DFT results

crystal  space group  case  method  remark  result
CeNiSb2  P4/nmm  neutral Ce vacancy, 32-atom cell  AM05  -  density of states within about 0.4 eV of the Fermi energy 2.408 states/eV per atom
Ga4PAs3  Pm  neutral As self-interstitial (As(i)), vs. pure elements, 32 atoms/cell  LDA  doubtful: it includes the strain energy of another functional's geometry  E_form 3.59 eV
intermetallic VIr2Zn  P4/mmm  Ga-on-Zn substitution (Ga(Zn)), substituted fraction x = 1/8  r²SCAN  -  density of states within about 0.4 eV of the Fermi energy 0.678 states/eV per atom
(110) intermetallic Ru2PtNiAl4 surface  P4/mmm  film 10.6 angstroms in thickness  PBEsol  doubtful  density of states within about 0.2 eV of the Fermi energy 0.500 states/eV per atom
Y4BiTe3  Cmmm  -  r²SCAN  -  density of states within about 0.4 eV of the Fermi energy 0.488 states/eV per atom
chalcopyrite silver aluminum ditelluride  -  Bi-on-Te substitution (Bi(Te)), substituted fraction x = 1/16  PBEsol+D3  -  total spin magnetic moment of the cell 0.972 μB; largest single-site spin moment (m_max) 0.416 μB
intermetallic Sc2Ir  Fd-3m  Ti-on-Sc substitution (Ti(Sc)) (6-fold site), substituted fraction x = 1/16  PET-MAD-S 1.6 (machine-learned potential)  -  substitution energy -0.27 eV
ZrBi  P4/nmm  -  SG4  -  minimum optical phonon frequency ω_min at the Γ point (imaginary modes negative) 67.96 cm-1
intermetallic Ca3ZnCd3  Imm2  -  PET-MAD-S 1.6 (machine-learned potential)  -  E_form -0.32 eV/atom
PrC3O6H3  R3m  P-on-O substitution (P(O)) (3-fold site), substituted fraction x = 1/12  EV93  -  total spin magnetic moment of the cell 3 μB; largest single-site spin moment (m_max) 1.857 μB
cadmium zinc sulfide Cd3Zn2S5  -  (100)-oriented slab, roughly 8 Å in thickness, corresponding to a {110} face of the cubic parent  LDA  -  calculated direct gap E_g,dir 1.804 eV
magnesium zinc nitride Mg2ZnN2  C2/m  (100)-oriented surface, film 18.5 angstroms in thickness  r2SCAN+D3(BJ)-ATM  -  ionisation energy 4.50 eV